Simulation summary

With HSE06, we obtain for a neutral Cu-site vacancy (next to 8 Ag and 4 Cu) in Cu3Ag5 (Cm) (32-atom cell, Cu-rich) (remark: doubtful: it includes the strain energy of another functional's geometry) a formation enthalpy of 0.8 eV.
With TM, we obtain for a neutral Ge-site vacancy (site 3 of 6) in Sn3Ge7Si2 (C2) (36-atom cell, from the pure elements) (remark: doubtful: it includes the strain energy of another functional's geometry) a formation enthalpy of 2.4 eV.
With HSE06, we obtain for a neutral In-site vacancy (next to 6 In and 8 Pd) in In4Pd3Ir (P4/mmm) (32-atom cell, from the pure elements) (remark: doubtful: it includes the strain energy of another functional's geometry) a formation enthalpy of 1.6 eV.
Calculations on a neutral Y vacancy (7-fold site) in Y4Ir4Ga (C2/m) (27-atom cell, from the pure elements) with r2SCAN+SOC (remark: doubtful: it includes the strain energy of another functional's geometry) yield a formation enthalpy of 4.0 eV.
Calculations on a neutral Ca-site vacancy in Ta3ZrCa3N8 (R-3m) (30-atom cell, from the pure elements) with r2SCAN+SOC (remark: doubtful: it includes the strain energy of another functional's geometry) yield a formation enthalpy of 2.6 eV.
Calculations on neutral Cu on the Ni site (next to 3 Al, 3 Cu and 6 Ni) in Al4CuNi2 (R3m) (28-atom cell, from the pure elements) with PET-OMat-S (machine-learned potential) yield a formation enthalpy of 0.2 eV.
Calculations on a neutral Sb-site vacancy (4-fold site) in PdRh4Sr2Sb3 (P-4m2) (30-atom cell, from the pure elements) with HSE06 (remark: doubtful: it includes the strain energy of another functional's geometry) yield a formation enthalpy of 2.9 eV.
Calculations on neutral Au on the Ti site in AuMoTi2 (Fm-3m) (32-atom cell, from the pure elements) with HSE06 (remark: doubtful: it includes the strain energy of another functional's geometry) yield a formation enthalpy of 0.9 eV.
Calculations on a neutral Pd-site vacancy (next to 4 Mg, 6 Pd and 4 Sc) in Pd3Sc2Mg (P4/mmm) (24-atom cell, from the pure elements) with OFR2 yield a formation enthalpy of 1.9 eV.
With PBEsol, we obtain for a neutral Nb-site vacancy (next to 4 Al, 6 Nb and 4 W) in AlW4Nb5 (P4/mmm) (40-atom cell, from the pure elements) a formation enthalpy of 2.7 eV.
Calculations on a neutral Se-site vacancy (site 2 of 3) in Zn4Mg2S3Se3 (Pm) (24-atom cell, from the pure elements) with PET-OMAD-S (machine-learned potential) yield a formation enthalpy of 3.6 eV.
Calculations on a neutral Cl vacancy (site 1 of 2) in Na3LuCl6 (R3) (30-atom cell, from the pure elements) with SevenNet-0 (machine-learned potential) yield a formation enthalpy of 3.3 eV.